First-principles data

GGA-PBEsol gives ZnCo₂Sc₃ (P4/mmm) a C33 of 156.8 GPa, a C44 of 55.21 GPa, a polycrystalline Poisson's ratio ν (Hill average) of 0.296, a polycrystalline P-wave velocity of 5.642 km s⁻¹, an aggregate shear-wave velocity V_S of 3.039 km s⁻¹ and an elastic-constant Debye temperature T_D of 403.4 K. r²SCAN predicts that a neutral Ir interstitial in Y2IrRh3Ge4 (P-4m2) (30-atom cell) has a greatest distance moved by any host atom of 0.455 Å.